Simulation summary

- Cu4CrS4 (I-42m): r2SCAN quadrupole coupling size (S) 3.81 MHz, highest NQR line (S) 1.91 MHz
- RbAlP2Se7 (C2): r2SCAN+rVV10 quadrupole coupling size (Al) 2.31 MHz, highest NQR line (Al) 0.674 MHz, field gradient Vzz (P) 2.56 ×10²¹ V/m², field gradient's asymmetry (P) 0.12